Simulation summary

α-cristobalite SiO2(101) with 4.9 single silanols per nm², Sr atom (in C10H15Sr; bonded to 5 C, and to 4 O of the surface) of reacted Sr(C5Me5)2 (split into C10H15Sr (on O) and C10H16 (with H from the slab, with no bond to the surface)), coverage 0.61 per nm² / HSE06 ΔSCF on r2SCAN+rVV10 geometries (remark: its lab check passed, but had no case like this; its calibration, in a metal, may not carry over; other products may be lower) / binding energy E_b of the strontium 3d5/2 level with respect to the vacuum level of the surface without adsorbates (calibrated to one measured line) 138.56 eV